formula	symmetry	system	functional	remark	result
uncovered (111) face of copper	-	surface Cu atom (bonded to 9 Cu, and to Al of the adsorbate; 0.1 Å below the adsorbate-free surface's top heavy atom) beside intact adsorbed AlCl3, 1.14 nm⁻² coverage	r²SCAN+rVV10	-	shortest bond length Cu-Cu 2.46 Å; longest bond length Cu-Cu 2.53 Å; bond length Cu-Al (to the adsorbate) 2.46 Å
hydroxylated monoclinic ZrO2(-111), with 4.5 bridging OH per nm²	-	tricarbonyl(trimethylenemethane)ruthenium adsorbed on a full inhibitor layer of bis(dimethylamino)dimethylsilane (bound by SiMe2(NMe2)2 + H* → SiC4H12N* + C2H7N; 2.3 per nm²), less one molecule per cell,, 1.33 nm² cell	rev-vdW-DF2//r²SCAN+rVV10	not checked against measurements	molecular adsorption energy (negative if bound) -0.79 eV
underdense amorphous InGaZnO₄ of density 5.53 g/cm³	-	In atom (neighbours O at 2.14, 2.14, 2.19, 2.31 and 2.38 Å; H at 1.81 Å; nearest metal Zn at 3.17 Å; 1.81 Å from the defect) at interstitial H (charge -1; as H on metal; nearest metals In at 1.8 Å, In at 2.0 Å, In at 3.3 Å, Zn at 3.4 Å and Ga at 3.4 Å)	LAK ΔSCF on r²SCAN geometries	not checked against measurements; a learned potential made the glass; usually not the lowest form at this charge; without the cell's charged background, about 0.2 eV higher per unit of positive charge	core-level In 3d binding-energy shift (relative to its element's mean in the defect-free film) -0.15 eV
Hf₀.₅Zr₀.₅O₂ in the orthorhombic Pbcn structure with 6.25% Ce substitution on the cation sublattice	-	0 GPa, Hf₁₅Zr₁₅Ce₂O₆₄ quasirandom supercell, single configuration	DFT (r2SCAN)	-	shortest edge of the pseudocubic cell 4.986 Å; middle edge of the pseudocubic cell 5.242 Å; longest edge of the pseudocubic cell 5.727 Å
gas-phase dissociative electron attachment e⁻ + GeCl3(OPh) → GeCl3 + OPh⁻	-	-	r²SCAN-D4//ωB97X-D3(BJ)	not checked against measurements	thermochemical threshold energy at 0 K 0.43 eV
gas-phase reaction TeHI → Te + HI	-	-	CCSD(T)//PBE0-D3(BJ)	not checked against measurements; spin-orbit coupling is treated only roughly	reaction enthalpy at 298 K 132.5 kJ/mol
Mo(CH₃NCH₂)(N(CH₃)₂) on Mo(321)	-	-	rev-vdW-DF2	-	net Bader charge on the adsorbate -0.93 e; work function change on adsorption (one adsorbate per 1.11 nm²) -0.78 eV; highest harmonic wavenumber of the adsorbate 2990 cm-1
interstitial H in amorphous In-Ga-Zn oxide (In:Ga:Zn = 1:3:2)	-	168-atom sample no. 3	r²SCAN + transition-state theory	a learned potential made the glass; the activation energy is too high, to judge by measurements	log10 of the defect's diffusivity in cm²/s (charge +1, at 100 °C) -23.6; log10 of the defect's diffusivity in cm²/s (charge +1, at 200 °C) -19.0; log10 of the defect's diffusivity in cm²/s (charge +1, at 300 °C) -15.9; log10 of the defect's diffusivity in cm²/s (charge +1, at 400 °C) -13.8
organosilicate glass (SiCOH) with two methyl groups to three Si (modelled as Si27C18O45H54)	-	reaction Si-CH3 + CH3OH → Si-OCH3 + CH4 of one molecule with one Si-CH3 bond, at one 1.85 Å bond picked as typical, with the attacked Si bonded to 3 O and 1 C, and the leaving C to 3 H and 1 Si at angles of 111°, 111° and 111° to the bond	r²SCAN+rVV10	barely checked against measurements; the glass is a bond-switching model; probably about 0.2 eV too low, to judge by coupled cluster on molecules	transition-state energy (relative to the free gas and the empty glass) 1.76 eV; activation barrier (from the molecule's lowest state beside the bond) 2.22 eV
α-gallium(III) nitride	-	vacancy-B pair (V_Ga–B_Ga), charge -2, spin 1/2, about C1 symmetry, nucleus: N with 1 B at 1.60 Å and 2 Ga at 1.99 to 2.00 Å, with the most spin	PBEsol on HSE06 geometries	-	isotropic ¹⁴N hyperfine coupling a 21.0 MHz; axial ¹⁴N hyperfine coupling b (A∥ = a + 2b) 28.2 MHz; quadrupole coupling eQVzz/h of ¹⁴N 1.66 MHz; net spin on the atom (in its Voronoi cell) 0.609 electrons
c-silicon	-	N-Au pair (N_Si–Au_Si), charge +1, spin 1/2, about C1 symmetry, nucleus: Si with 4 Si at 2.35 to 2.39 Å, 5.97 Å from the atom with the most spin	PBEsol on HSE06 geometries	the isotropic part lacks core polarization	isotropic ²⁹Si hyperfine coupling a -11.0 MHz; axial ²⁹Si hyperfine coupling b (A∥ = a + 2b) -2.98 MHz
beta-silicon nitride	P6₃/m	native N interstitial (Nᵢ), -3 charge state, C_3h configuration	RPBE at r²SCAN's lattice	-	mean distance from N to 3 Si neighbours (for the defect's N) 1.758 Å